DFT results

| Crystal | Symmetry | System | Method | Remark | Result |
|---|---|---|---|---|---|
| W(110) surface reaction step Zn(C₂H₅)₂(s) + WCl₅(s) → Zn(C₂H₅)₂Cl(s) + WCl₄(s), with (s) denoting an adsorbed surface species | - | - | r2SCAN+rVV10//rev-vdW-DF2 | the same calculation in rev-vdW-DF2 missed its lab check; only an estimate, as no saddle converged; the top lies below the separated reactants or products | activation barrier from the separately adsorbed reactants 0.73 eV |
| NbSi₂ | P6₂22 | rhenium diffusion via vacancies, substitutional on the Nb site, paired with a Nb vacancy, chemical potentials limited by the elemental phases or spontaneous vacancy formation, competing compounds neglected | PBEsol on r2SCAN geometries | the same calculation in r2SCAN missed its lab check; diffusion in real samples may be far faster | activation energy of diffusion with equilibrium vacancies (Nb-rich) 8.80 eV; activation energy of diffusion with equilibrium vacancies (Si-rich) 6.82 eV |